With r2SCAN+rVV10, we obtain for (0001)-oriented wurtzite Al₀.₆₇Sc₀.₃₃N between short-circuited silicon-terminated NiSi₂(111) electrodes (8 cation planes thick, ordered alloy with zigzag chains of the rarer cation, fluorite-type NiSi2 strained to fit the film, abrupt single-domain model, at the interface that the polarization points away from) (remark: not checked against measurements) a 2D density of Sc(film)···Si(electrode) close contacts of 6.0 per nm², a smallest interatomic separation between film-side Sc and electrode-side Si of 2.75 angstrom, a mean separation of film Sc and electrode Si atoms in contact across the interface of 2.95 angstrom, a 2D density of Sc(film)···Ni(electrode) close contacts of 1.2 per nm², a smallest interatomic separation between film-side Sc and electrode-side Ni of 3.22 angstrom and a mean separation of film Sc and electrode Ni atoms in contact across the interface of 3.22 angstrom.